Calculated properties

Formula & Space group & System & Method & Remark & Ionization energy [eV] & measured \\
\hline
BaV$_2$(P$_2$O$_7$)$_2$ & P$\bar{1}$ & (01$\bar{1}$) slab, terminated by O (out of VO), with V (out of VO) and O beneath, from the bulk band edges & HSE06 & - & 6.66 & - \\
AgAlGe$_2$O$_6$ & C2/c & (110) slab, O-terminated, with Ag beneath, from the bulk band edges & r²SCAN & - & 8.04 & - \\
Y$_6$WO$_{12}$ & R$\bar{3}$ & (21$\bar{3}$4) slab, terminated by 2 O, with Y$_6$WO$_8$ beneath, from the bulk band edges & HSE06 & - & 6.39 & - \\
CaNb2O(P4O13)(P2O7) & C2/m & (110) surface, ending in 2 O (out of 3 O) over O (out of 3 O) and 2 P, from the bulk band edges & r²SCAN & - & 9.75 & - \\
W2SeS3 & P-6m2 & (0001) surface, ending in Se over W, from the bulk band edges & HSE06 & - & 5.37 & - \\
Mg$_6$SeS$_5$ & C2/m & (131) slab, Mg$_6$SeS$_5$-terminated, with Mg$_6$SeS$_5$ beneath, from the bulk band edges & HSE06 & - & 5.78 & - \\
Sr$_2$ZrTe$_4$ & Pbam & (201) slab, Sr-terminated, with Te beneath, from the bulk band edges & r2SCAN+rVV10 & - & 4.14 & - \\
Cu$_2$GaAlSe$_4$ & I$\bar{4}$2m & (103) slab, terminated by a half-occupied layer of Cu, with Se and Al beneath, from the bulk band edges & r²SCAN & - & 5.00 & - \\
CaTiTeO$_6$ & P312 & (0001) slab, terminated by a half-occupied layer of Ca, with 3 O beneath, from the bulk band edges & HSE06 & - & 6.52 & - \\
GaVO4 & I-4 & (100) surface, ending in O over O and GaV, from the bulk band edges & r²SCAN & - & 9.01 & - \\
K2VO2F3 & Pnma & (100) surface, ending in 2 O over K, F, V and KF, from the bulk band edges & HSE06 & - & 7.64 & - \\
Pr$_2$SiO$_4$(CN$_2$) & P$\bar{1}$ & (010) slab, N-terminated, with O beneath, from the bulk band edges & HSE06 & 4f levels left out & 6.52 & - \\
type-II clathrate Ge & Fd$\bar{3}$m & (110) slab, terminated by 2 Ge, with 3 Ge beneath, from the bulk band edges & HSE06 & - & 5.47 & Ge (phase not stated): ionisation energy = 4.8 eV (photothreshold) \\
elpasolite Rb$_2$NaYF$_6$ & Fm$\bar{3}$m & (110) slab, terminated by a half-occupied layer of F, with Rb$_2$NaYF$_2$ beneath, from the bulk band edges & HSE06 & - & 9.85 & - \\
Cu2Ga2TeSe3 & C2 & (001) surface, ending in Se over Ga, from the bulk band edges & HSE06 & - & 5.63 & - \\
C$_{12}$H$_8$Cl$_2$CoN$_4$S$_2$ & P$\bar{1}$ & (110) slab, terminated by a half-occupied layer of H, with H beneath, from the bulk band edges & HSE06 & - & 5.58 & - \\
La$_3$MoN$_5$ & I4/mcm & (112) slab, terminated by a half-occupied layer of La$_4$N$_2$, with 2 N beneath, from the bulk band edges & r²SCAN & - & 2.19 & - \\
angelellite (Fe$_4$O$_3$(AsO$_4$)$_2$) & P$\bar{1}$ & (001) slab, O-terminated, with FeO beneath, from the bulk band edges & r2SCAN+U & - & 6.93 & - \\
BiMg2O2(PO4) & Cmcm & (110) surface, ending in MgO over 2 O, from the bulk band edges & r²SCAN & - & 6.81 & - \\
spinel Dy$_2$CdS$_4$ & - & (111) slab, terminated by a half-occupied layer of Dy, with Cd beneath, from the bulk band edges & HSE06 & 4f levels left out & 5.29 & - \\
YNb$_3$S$_6$ & P6$_3$/mcm & (0001) slab, terminated by a half-occupied layer of Y, with 3 S beneath, from the bulk band edges & r²SCAN & - & 2.29 & - \\
NiSO$_4$ & Cmcm & (112) slab, O-terminated, with O beneath, from the bulk band edges & r2SCAN+U & - & 8.32 & - \\
CsSmZnTe3 & Cmcm & (010) surface, ending in Cs over 2 Te, from the bulk band edges & HSE06 & 4f levels left out & 3.33 & - \\
ordered ZnTe$_{0.75}$Se$_{0.25}$ & P$\bar{4}$3m & (110) slab, Zn$_2$Te$_2$-terminated, with Zn$_2$TeSe beneath, from the bulk band edges & r2SCAN+rVV10 & - & 5.50 & - \\